{"compound": "Sr2NH", "space_group": "R-3m", "method": "HSE06", "calculated band gap [eV]": 2.7}
{"compound": "SrGe2Br4", "space_group": "P-3m1", "method": "HSE06", "calculated band gap [eV]": 0.2}
{"compound": "MnFeRe2O8", "space_group": "Cm", "method": "r2SCAN+U", "calculated band gap [eV]": 0.5}
{"compound": "Na3AuO2", "space_group": "Ibam", "method": "DD-r2SCANH with spin-orbit coupling", "calculated band gap [eV]": 3.3}